Computed values

Formula	System	Theory	Remark	Result
amorphous SiO₂ surface carrying 4.1 × 10¹⁴ OH/cm²	band of the bend of CH bonded to two C and Hf (the 5th highest in wavenumber of 5 such; 3 modes per cell) at the reacting site before the step O-H* + O-Hf(C5H5)(NMe2)2* → (O)2Hf(C5H5)(NMe2)* + HNMe2 (earlier: HfCp(NMe2)3 binds at O-H and loses NMe2 as HNMe2), slab model with a cell area of 1.5 nm²	r2SCAN+rVV10	not checked against measurements; one small patch, and a learned potential made the glass	infrared intensity per cell for polarization perpendicular to the surface 82 km/mol
clean Si(001)-2×1	band of the Si-H stretch of SiH bonded to two Si and Sn (one mode per cell) at the reacting site after the step SiH4(g) → SiH3* + H* (at the two atoms of one dimer (bare Si and bare Sn)), 2.4 nm² cell	rev-vdW-DF2	not checked against measurements; the product may have lower forms	infrared intensity per cell for polarization perpendicular to the surface 7.8 km/mol
hydroxylated α-Al₂O₃(0001) (15.3 bridging OH/nm²)	band of the O-H stretch of hydrogen-bonded OH bonded to two Al (the higher in wavenumber of 2 such; one mode per cell) at the reacting site after the step O-H* + Hf(MeCp)2Me(OMe) → O-Hf(MeCp)2(OMe)* + CH4, slab model with a cell area of 1.4 nm²	r2SCAN+rVV10	not checked against measurements; the product may have lower forms	infrared intensity per cell for polarization perpendicular to the surface 140 km/mol
AlN(101̄0) fully covered with Al–NH₂ and N–H groups (one adsorbate per top-layer Al or N)	band of the rock of CH2 bonded to C and N (mixed with the rock of CH3 bonded to C; the lower in wavenumber of 2 such; one mode per cell) at the reacting site after the step N-H* + Hf(NEtMe)4 → N-Hf(NEtMe)3* + HNEtMe, slab model with a cell area of 0.9 nm²	PBEsol	not checked against measurements; the product may have lower forms; rough, from few k-points	per-cell infrared absorption intensity summed over x and y in the surface plane 11 km/mol